We ran r2SCAN meta-GGA on MnCo4Al3 [Pmmm] and found that its formation enthalpy is -0.43 eV/atom.
When Ni7Ca3B2 [P63/mmc, No. 194] is calculated with r2SCAN meta-GGA, the formation enthalpy is -0.31 eV/atom.
When Li2Mn3Si2O8 [P1] is calculated with r²SCAN+U, the formation enthalpy is -2.53 eV/atom.
When GaNi3Sc3 [Cmcm, No. 63] is calculated with r2SCAN meta-GGA, the formation enthalpy is -0.54 eV/atom.
When Ag3PTe4 [Pmn21, No. 31] is calculated with r²SCAN+rVV10, the formation enthalpy is 0.04 eV/atom.
When Hf3SnO8 [P2] is calculated with HSE06 hybrid DFT, the formation enthalpy is -3.12 eV/atom.
When BeZnTe2 [P-4m2, No. 115] is calculated with r²SCAN+rVV10, the formation enthalpy is -0.48 eV/atom.
We ran r2SCAN meta-GGA on Ir4Y3Ge13 [Pm-3n, No. 223] and found that its formation enthalpy is -0.51 eV/atom.
When In2Zn5Te8 [I-4m2, No. 119] is calculated with r²SCAN+rVV10, the formation enthalpy is -0.49 eV/atom.
We ran r2SCAN meta-GGA on TiGeO4 [I41md, No. 109] and found that its formation enthalpy is -2.49 eV/atom.
We ran r2SCAN meta-GGA on RbNi2In9 [P6/mmm] and found that its formation enthalpy is -0.20 eV/atom.
We ran r2SCAN meta-GGA on AlFe2Ge [Fm-3m, No. 225] and found that its formation enthalpy is 0.03 eV/atom.
We ran HSE06 hybrid DFT on Mn3Se2S4 [Pbca] and found that its formation enthalpy is -0.73 eV/atom.
When Mg2SeS [R-3m] is calculated with r2SCAN meta-GGA, the formation enthalpy is -1.56 eV/atom.
In the lab, FeSO4 (Cmcm) shows a formation enthalpy of -928.85 kJ/mol, or -1.6045 eV/atom (298 K). We ran r²SCAN+U on alpha-ferrous sulphate and found that its formation enthalpy is -1.64 eV/atom.
We ran r²SCANh on Si2BP [I-42d, No. 122] and found that its formation enthalpy is -0.21 eV/atom.